Computed values

formula, theory, largest screened d-shell local moment in the paramagnetic phase [μB], largest equal-time local magnetic moment of any d shell [μB]
NbRuSb half-Heusler, PBEsol+DMFT, 0.060, 1.701